According to r2SCAN, the (112) facet of MgGa2GeN4 (I-42m, no. 121) (remark: may be polar) has a surface energy of 2.61 J/m2.
At the LDA level, the (001) facet of Li2Ba6Zn (Fmmm, no. 69) shows a surface energy of 0.40 J/m2.
At the HSEsol level, Tl2Se (P-3m1, no. 164) shows a volume of 31.3 Å³/atom.
According to r2SCAN+rVV10, Rb2Cd2Si2O7 (P-31m, no. 162) has a volume of 13.3 Å³/atom.
At the r2SCAN+rVV10 level, In5As3S3 (Pmm2, no. 25) shows a density of 4.83 g/cm³, an energy above competing phases of 55 meV/atom and a cohesive energy of 3.37 eV/atom.
According to derived from AMSET without the carriers' screening of phonons (r2SCAN's bands fitted to HSE06's, with spin-orbit coupling), and from the phonons' Boltzmann equation (r2SCAN+rVV10), AgZnInSe3 (Cm, no. 8) has a peak figure of merit with electrons at 600 K for the lattice scaled from 300 K of 0.41.
According to r2SCAN, La2CCl (R-3m, no. 166) has a density of 5.70 g/cm³, an energy above competing phases of -39 meV/atom, a cohesive energy of 5.46 eV/atom and a states at Fermi level of 0.41 per eV per atom.
According to Boltzmann equation in r2SCAN, Bi2SiO5 (Cmc21) has a share of the lattice thermal conductivity that is tunnelling between modes at 300 K by the Boltzmann equation in r2SCAN of 23.25 %, a ratio of the lattice thermal conductivity in r2SCAN at 300 K in the best direction to that in the worst of 3.02, a lattice thermal conductivity in r2SCAN at 300 K in the worst direction of 1.04 W/(m K), a mean width of the phonons, as a share of their frequency, in r2SCAN at 300 K of 4.2 % and a mean lattice thermal conductivity at 300 K by the Boltzmann equation in r2SCAN of 1.96 W/(m K).
At the r2SCAN level, YMgGa3 (I-4m2, no. 119) shows a density of 5.44 g/cm³, an energy above competing phases of 67 meV/atom, a cohesive energy of 3.34 eV/atom and a states at Fermi level of 0.48 per eV per atom.
At the r2SCAN level, SmZnSn (P6_3/mmc, no. 194) shows an energy of formation of -0.73 eV/atom.
According to r2SCAN with independent particles and r2SCAN's gap, where absorption reaches 1 per μm, Pb2(BO3)Br (P321, no. 150) (gap: own, wavelength: 589, thickness: 500) (remark: by direct transitions alone, 0.11 eV above the indirect gap) has a photon energy at which absorption reaches 1 per μm of 3.81 eV.
According to r2SCAN, the (01-12) surface of Cu5Ge (R32) has a work function of 4.63 eV.
According to G0W0 from r2SCAN, CsRh4Sb12 (Im-3, no. 204) has a lifetime of electrons at 2 eV by G0W0 of 8.8 fs, an inelastic mean free path of electrons at 2 eV by G0W0 of 3.6 nm, an inelastic mean free path of electrons at 5 eV by G0W0 of 1.3 nm, a lifetime of holes at 2 eV by G0W0 of 14.3 fs and an inelastic mean free path of holes at 2 eV by G0W0 of 3.4 nm.
According to derived from displacements and Berry phases for the dielectric response (r2SCAN), π-GdBO3 (C2/c, no. 15) has a lowest polar vibration of 140 cm⁻¹.
According to r2SCAN, the (100) surface of Zr2Zn (I4/mmm) has a surface energy of 1.86 J/m2.
According to r2SCAN+rVV10, Li2Ag (P6/mmm, no. 191) has a spin polarisation of the current, negative for the minority spin of 0.00 %, a root-mean-square Fermi velocity of 9.12 10⁵ m/s, a lowest plasma frequency of any direction of 6.66 eV, a resistivity times mean free path of 10.5 10⁻¹⁶ Ω m², a resistivity times mean free path, along the best axis of 10.1 10⁻¹⁶ Ω m² and a resistivity times mean free path, along the worst axis of 10.7 10⁻¹⁶ Ω m².